[PBE] MoS3, two-dimensional crystal, +1.5% uniaxial strain along the shortest lattice vector (remark: doubtful: the cells may differ in a second way, such as a distortion that only some of them made, so their differences needn't come from the stated change): EA = 5.4 eV
[TPSS] TiS2, two-dimensional crystal: EA = 5.7 eV
[WC] PbGeO2, two-dimensional crystal: EA = 2.2 eV
[PBE0@PBE] PbSnO2, two-dimensional crystal: EA = 1.6 eV